Formula	System	Theory	Bader atomic charge of Al [e]	Minimum Al-surface bond length [angstrom]
six-coordinate site of α-AlF3(01-12)	top Al atom (originally bonded to 6 F), surface unit cell of 1.92 nm²	r²SCAN+rVV10	2.66	1.84